{"compound": "aqueous [Ge(C2O4)(OH)2(H2O)2]", "system": "octahedral, singlet, ligand bound by 2 carboxyl O; ligand, in any protonation state: oxalate", "method": "ωB97M-V/SMD//B3LYP-D4 with no outer waters", "HOMO energy [eV]": -10.462, "LUMO energy (may be a diffuse state) [eV]": 0.455, "continuum solvation energy [kJ/mol]": -249.8, "dipole moment [D]": 21.72}
{"compound": "aqueous species Bi(SO4)(H2O)6⁺", "system": "capped trigonal prismatic, singlet, ligand bound by 1 sulfuryl O; ligand, in any protonation state: sulfate", "method": "ωB97M-V/SMD//B3LYP-D4 with no outer waters", "HOMO energy [eV]": -10.192, "LUMO energy (may be a diffuse state) [eV]": 0.485, "continuum solvation energy [kJ/mol]": -610.5, "dipole moment (about the center of mass) [D]": 28.55}
{"compound": "aqueous species La(C2H6O7P2)(H2O)6⁺", "system": "square antiprismatic, singlet, ligand bound by 2 phosphoryl O, protonated at alcohol O and phosphoryl O ×2; ligand, in any protonation state: 1-hydroxyethane-1,1-diphosphonate", "method": "ωB97M-V/SMD//B3LYP-D4 with no outer waters", "HOMO energy [eV]": -9.837, "LUMO energy (may be a diffuse state) [eV]": 0.330, "continuum solvation energy [kJ/mol]": -589.7, "dipole moment (about the center of mass) [D]": 30.15}
{"compound": "aqueous species CeF3(H2O)5⁺", "system": "DD-8 geometry, singlet", "method": "ωB97M-V/SMD//B3LYP-D4 with no outer waters", "HOMO energy [eV]": -12.138, "LUMO energy (may be a diffuse state) [eV]": -1.770, "continuum solvation energy [kJ/mol]": -421.8, "dipole moment (about the center of mass) [D]": 11.75}
{"compound": "[In(C5H7O2)(H2O)4]2+ (solvent: water)", "system": "octahedral, singlet, ligand bound by 2 carbonyl O; ligand, in any protonation state: acetylacetonate", "method": "ωB97M-V/SMD//B3LYP-D4 with no outer waters", "remark": "a structure keeps a stray imaginary mode", "HOMO energy [eV]": -9.278, "LUMO energy (may be a diffuse state) [eV]": 0.005, "continuum solvation energy [kJ/mol]": -884.2, "dipole moment (about the center of mass) [D]": 10.82}
{"compound": "neutral complex [CrO2F2] in water", "system": "tetrahedral coordination, spin singlet", "method": "ωB97M-V/SMD//B3LYP-D4 with no outer waters", "HOMO energy [eV]": -12.575, "LUMO energy (may be a diffuse state) [eV]": -2.466, "continuum solvation energy [kJ/mol]": -11.0, "dipole moment [D]": 0.34}
{"compound": "[Hf(C2H3O2)(OH)(H2O)4]2+ (solvent: water)", "system": "pentagonal bipyramidal, singlet, ligand bound by 2 carboxyl O; ligand, in any protonation state: acetate", "method": "ωB97M-V/SMD//B3LYP-D4 with no outer waters", "HOMO energy [eV]": -11.699, "LUMO energy (may be a diffuse state) [eV]": 0.396, "continuum solvation energy [kJ/mol]": -922.5, "dipole moment (about the center of mass) [D]": 13.21}
{"compound": "aqueous species Cu(CH4N2S)(H2O)3⁺", "system": "distorted tetrahedral, singlet, ligand bound by 1 S; ligand, in any protonation state: thiourea", "method": "ωB97M-V/SMD//B3LYP-D4 with no outer waters", "HOMO energy [eV]": -8.360, "LUMO energy (may be a diffuse state) [eV]": 0.435, "continuum solvation energy [kJ/mol]": -300.2, "dipole moment (about the center of mass) [D]": 10.77}
{"compound": "[Ga(C6H5O7)(OH)(H2O)2]⁻ in aqueous solution", "system": "octahedral, singlet, ligand bound by 1 alcohol O and 2 carboxyl O, protonated at carboxyl O; ligand, in any protonation state: citrate", "method": "ωB97M-V/SMD//B3LYP-D4 with no outer waters", "HOMO energy [eV]": -9.546, "LUMO energy (may be a diffuse state) [eV]": 0.615, "continuum solvation energy [kJ/mol]": -372.5, "dipole moment (about the center of mass) [D]": 17.79}
{"compound": "neutral complex [Ru(C2O4)(OH)(H2O)3] in water", "system": "octahedral, doublet, ligand bound by 2 carboxyl O; ligand, in any protonation state: oxalate", "method": "ωB97M-V/SMD//B3LYP-D4 with no outer waters", "HOMO energy [eV]": -8.905, "LUMO energy (may be a diffuse state) [eV]": -0.336, "continuum solvation energy [kJ/mol]": -299.3, "dipole moment [D]": 25.93}
{"compound": "neutral complex [ReO3F(H2O)2] in water", "system": "S = 0 state in a distorted octahedral environment", "method": "ωB97M-V/SMD//B3LYP-D4 with no outer waters", "HOMO energy [eV]": -11.232, "LUMO energy (may be a diffuse state) [eV]": -0.493, "continuum solvation energy [kJ/mol]": -137.2, "dipole moment [D]": 11.90}
{"compound": "aqueous species Hg(OH)(H2O)2⁺", "system": "distorted T-shaped, singlet", "method": "ωB97M-V/SMD//B3LYP-D4 with no outer waters", "HOMO energy [eV]": -11.129, "LUMO energy (may be a diffuse state) [eV]": -0.197, "continuum solvation energy [kJ/mol]": -359.3, "dipole moment (about the center of mass) [D]": 8.82}
{"compound": "aqueous [Zn(C2H3O2)(H2O)5]⁺", "system": "octahedral, singlet, ligand bound by 1 carboxyl O; ligand, in any protonation state: acetate", "method": "ωB97M-V/SMD//B3LYP-D4 with no outer waters", "HOMO energy [eV]": -10.314, "LUMO energy (may be a diffuse state) [eV]": 0.432, "continuum solvation energy [kJ/mol]": -337.7, "dipole moment (about the center of mass) [D]": 10.82}
{"compound": "aqueous [Pd(OH)4(H2O)2]", "system": "octahedral, singlet", "method": "ωB97M-V/SMD//B3LYP-D4 with no outer waters", "HOMO energy [eV]": -10.161, "LUMO energy (may be a diffuse state) [eV]": -0.983, "continuum solvation energy [kJ/mol]": -144.0, "dipole moment [D]": 6.00}
{"compound": "aqueous [Si(C6H5O3)(OH)4]⁻", "system": "trigonal bipyramidal, singlet, ligand bound by 1 phenolic O; ligand, in any protonation state: maltolate", "method": "ωB97M-V/SMD//B3LYP-D4 with no outer waters", "HOMO energy [eV]": -8.443, "LUMO energy (may be a diffuse state) [eV]": 0.806, "continuum solvation energy [kJ/mol]": -287.5, "dipole moment (about the center of mass) [D]": 12.58}
{"compound": "neutral complex [SnCl(OH)(H2O)2] in water", "system": "singlet, see-saw structure", "method": "ωB97M-V/SMD//B3LYP-D4 with no outer waters", "HOMO energy [eV]": -8.974, "LUMO energy (may be a diffuse state) [eV]": 0.716, "continuum solvation energy [kJ/mol]": -111.3, "dipole moment [D]": 8.83}
{"compound": "FeF6³⁻ ion in water solution", "system": "octahedral coordination, spin sextet", "method": "ωB97M-V/SMD//B3LYP-D4 with no outer waters", "HOMO energy [eV]": -10.050, "LUMO energy (may be a diffuse state) [eV]": 0.840, "continuum solvation energy [kJ/mol]": -1905.8, "dipole moment (about the center of mass) [D]": 0.00}
{"compound": "neutral complex [In(C2O4)(OH)(H2O)3] in water", "system": "octahedral, singlet, ligand bound by 2 carboxyl O; ligand, in any protonation state: oxalate", "method": "ωB97M-V/SMD//B3LYP-D4 with no outer waters", "HOMO energy [eV]": -9.982, "LUMO energy (may be a diffuse state) [eV]": 0.182, "continuum solvation energy [kJ/mol]": -316.4, "dipole moment [D]": 24.57}
{"compound": "aqueous C6H21N4³⁺", "system": "singlet, protonated at amine N ×3; ligand, in any protonation state: triethylenetetramine", "method": "ωB97M-V/SMD//B3LYP-D4 with no outer waters", "HOMO energy [eV]": -9.560, "LUMO energy (may be a diffuse state) [eV]": 0.786, "continuum solvation energy [kJ/mol]": -1751.5, "dipole moment (about the center of mass) [D]": 14.19}
{"compound": "neutral complex [TaF3(OH)2(H2O)] in water", "system": "octahedral, spin multiplicity 1", "method": "ωB97M-V/SMD//B3LYP-D4 with no outer waters", "HOMO energy [eV]": -11.774, "LUMO energy (may be a diffuse state) [eV]": 0.682, "continuum solvation energy [kJ/mol]": -121.5, "dipole moment [D]": 12.06}
{"compound": "[Fe(NH2OH)2(H2O)4]3+ cation in aqueous media", "system": "octahedral, sextet, ligand bound by 2 O on N, protonated at amine N ×2; ligand, in any protonation state: hydroxylamine", "method": "ωB97M-V/SMD//B3LYP-D4 with no outer waters", "HOMO energy [eV]": -11.239, "LUMO energy (may be a diffuse state) [eV]": -1.767, "continuum solvation energy [kJ/mol]": -1799.4, "dipole moment (about the center of mass) [D]": 6.10}
{"compound": "[Ce(C2H5NO2)(OH)(H2O)5]3+ cation in aqueous media", "system": "distorted dodecahedral, singlet, ligand bound by 2 carboxyl O, protonated at amine N; ligand, in any protonation state: glycinate", "method": "ωB97M-V/SMD//B3LYP-D4 with no outer waters", "HOMO energy [eV]": -11.445, "LUMO energy (may be a diffuse state) [eV]": -2.126, "continuum solvation energy [kJ/mol]": -1715.1, "dipole moment (about the center of mass) [D]": 15.08}
{"compound": "[Ag(OH)2]⁻ in aqueous solution", "system": "linear singlet complex", "method": "ωB97M-V/SMD//B3LYP-D4 with no outer waters", "HOMO energy [eV]": -8.925, "LUMO energy (may be a diffuse state) [eV]": 0.813, "continuum solvation energy [kJ/mol]": -292.8, "dipole moment (about the center of mass) [D]": 2.67}
{"compound": "VO4³⁻ ion in water solution", "system": "tetrahedral coordination, spin singlet", "method": "ωB97M-V/SMD//B3LYP-D4 with no outer waters", "HOMO energy [eV]": -8.470, "LUMO energy (may be a diffuse state) [eV]": 1.211, "continuum solvation energy [kJ/mol]": -2110.1, "dipole moment (about the center of mass) [D]": 0.01}
{"compound": "aqueous species Sr(H3SiO4)(H2O)6⁺", "system": "distorted dodecahedral, singlet, ligand bound by 1 O and 1 OH, protonated at O ×2 and coordinated O; ligand, in any protonation state: silicate", "method": "ωB97M-V/SMD//B3LYP-D4 with no outer waters", "HOMO energy [eV]": -10.392, "LUMO energy (may be a diffuse state) [eV]": 0.285, "continuum solvation energy [kJ/mol]": -408.4, "dipole moment (about the center of mass) [D]": 20.32}
{"compound": "[Fe(C7H6N2)(OH)(H2O)4]2+ (solvent: water)", "system": "octahedral, sextet, ligand bound by 1 ring N, protonated at ring N; ligand, in any protonation state: benzimidazole", "method": "ωB97M-V/SMD//B3LYP-D4 with no outer waters", "HOMO energy [eV]": -9.155, "LUMO energy (may be a diffuse state) [eV]": -1.479, "continuum solvation energy [kJ/mol]": -845.4, "dipole moment (about the center of mass) [D]": 12.65}
{"compound": "[NiF2(OH)(H2O)3]⁻ in aqueous solution", "system": "distorted octahedral, triplet", "method": "ωB97M-V/SMD//B3LYP-D4 with no outer waters", "HOMO energy [eV]": -9.401, "LUMO energy (may be a diffuse state) [eV]": 0.800, "continuum solvation energy [kJ/mol]": -334.8, "dipole moment (about the center of mass) [D]": 6.00}
{"compound": "[RuF2(OH)3(H2O)]⁻ in aqueous solution", "system": "triplet state, octahedral geometry", "method": "ωB97M-V/SMD//B3LYP-D4 with no outer waters", "HOMO energy [eV]": -9.230, "LUMO energy (may be a diffuse state) [eV]": -0.481, "continuum solvation energy [kJ/mol]": -338.6, "dipole moment (about the center of mass) [D]": 7.25}